DFT results

Bi$_{4}$Ba$_{10}$O$_{3}$ in I4/mmm, Pb-for-Bi substitution (PbBi) (9-fold site), 1 in 8
functional: optB88-vdW
density of states within about 0.4 eV of the Fermi level: 0.410 states/eV per atom

Pd$_{2}$MgAs in Pnma
functional: DFT (r2SCAN)
density of states within about 0.4 eV of the Fermi level: 0.313 states/eV per atom

Ni$_{4}$Mg$_{3}$P$_{4}$ in C2/m, neutral Ni-on-Mg antisite (NiMg) (6-fold site), 33-atom cell
functional: DFT-LDA
density of states within about 0.4 eV of the Fermi level: 0.446 states/eV per atom

Pd$_{2}$Ta in Immm
functional: DFT (r2SCAN)
density of states within about 0.4 eV of the Fermi level: 0.557 states/eV per atom